crystal & system & method & remark & result \\
\hline
AbA BcB CbC AcA polytype of 4-layer WSe$_{2}$ & stacking listed bottom to top, anions in uppercase & rev-vdW-DF2 with spin-orbit coupling & not checked against measurements & mean electrostatic potential at layer 2's atoms minus layer 1's (from the bottom) -41.8 mV; mean electrostatic potential at layer 3's atoms minus layer 2's (from the bottom) 0.0 mV; mean electrostatic potential at layer 4's atoms minus layer 3's (from the bottom) 41.8 mV \\
5-layer stack of MoS2 in AbA BcB CaC AcA BaB stacking & stacking listed bottom to top, anions in uppercase & HSE06 on r2SCAN+rVV10 geometries & not checked against measurements & mean electrostatic potential at layer 2's atoms minus layer 1's (from the bottom) -43.4 mV; mean electrostatic potential at layer 3's atoms minus layer 2's (from the bottom) -51.8 mV; mean electrostatic potential at layer 4's atoms minus layer 3's (from the bottom) -0.2 mV; mean electrostatic potential at layer 5's atoms minus layer 4's (from the bottom) 43.6 mV \\
4-layer stack of H-MoTe2 in AbA CaC BcB CbC stacking & stacking listed bottom to top, anions in uppercase & optB86b-vdW & not checked against measurements & mean electrostatic potential at layer 2's atoms minus layer 1's (from the bottom) 63.6 mV; mean electrostatic potential at layer 3's atoms minus layer 2's (from the bottom) 55.5 mV; mean electrostatic potential at layer 4's atoms minus layer 3's (from the bottom) -7.2 mV \\
WS$_{2}$ multilayer with 3 layers ordered AbA, CaC, AbA from bottom to top & stacking listed bottom to top, anions in uppercase & HSE06 on r2SCAN+rVV10 geometries & not checked against measurements & mean electrostatic potential at layer 2's atoms minus layer 1's (from the bottom) 53.7 mV; mean electrostatic potential at layer 3's atoms minus layer 2's (from the bottom) -53.7 mV \\
5-layer stack of BN in Ab Bc Ab Bc Ab stacking & stacking listed bottom to top, anions in uppercase & HSE06 on r2SCAN+rVV10 geometries & not checked against measurements & mean electrostatic potential at layer 2's atoms minus layer 1's (from the bottom) 129.8 mV; mean electrostatic potential at layer 3's atoms minus layer 2's (from the bottom) -110.0 mV; mean electrostatic potential at layer 4's atoms minus layer 3's (from the bottom) 110.0 mV; mean electrostatic potential at layer 5's atoms minus layer 4's (from the bottom) -129.8 mV \\
stack of α-In2Se3-type Ga2Se3 (fourfold side up), α-In2Se3-type Ga2Se3 (fourfold side up) and α-In2Se3-type Ga2Se3 (fourfold side down) (bottom to top) in AcBbA BaCcB CaAbC stacking & stacking listed bottom to top, anions in uppercase & r2SCAN+rVV10 & not checked against measurements; rough, as the gap is nearly or fully closed & mean electrostatic potential at layer 2's atoms minus layer 1's (from the bottom) 1190.2 mV; electron transfer upward from layer 1 to layer 2 2.59 ×10¹² cm⁻²; mean electrostatic potential at layer 3's atoms minus layer 2's (from the bottom) -40.5 mV; electron transfer upward from layer 2 to layer 3 1.04 ×10¹² cm⁻² \\
AbA/CaC/AcA/CaC-stacked 4-layer MoSe$_{2}$ & stacking listed bottom to top, anions in uppercase & optB86b-vdW & not checked against measurements & mean electrostatic potential at layer 2's atoms minus layer 1's (from the bottom) 58.6 mV; mean electrostatic potential at layer 3's atoms minus layer 2's (from the bottom) 0.6 mV; mean electrostatic potential at layer 4's atoms minus layer 3's (from the bottom) -8.8 mV \\